PBEsol ΔSCF on r²SCAN+rVV10 geometries gives a surface Mo atom (bonded to 10 Mo, and to Cl of the adsorbate; level with the adsorbate-free surface's top heavy atom; one of 4 alike) beside reacted SiCl2 (split into Si (on Mo) and 2 × Cl (on Mo)) on bare Mo(110) surface (surface coverage 0.89 nm⁻²) (remark: its lab check passed, but had no case like this; other products may be lower) a Mo 3d5/2 binding energy (referenced to the Fermi level, calibrated to one measured line) of 227.73 eV and a molybdenum 3d5/2 core-electron binding energy shift (ΔCEBE) from the same level in the substrate of -0.17 eV.